First-principles data

With r2SCAN, we obtain for a substitutional gold impurity at the aluminum site in corundum (Al$_{2}$O$_{3}$) (charge state +2) (remark: such values missed their lab check, which had only other elements) an initial-state shift in Al 2p core-electron binding energy (ΔCEBE) from its perfect-crystal value, for a single atom 2.8 Å from the defect center of 1.28 eV, an Al 2p ΔBE (initial state, defective minus perfect crystal, 3-atom average at 2.9 Å from the defect center) of 0.89 eV and an Al 2p ΔBE (initial state, defective minus perfect crystal, 2-atom average at 3.3 Å from the defect center) of 0.69 eV.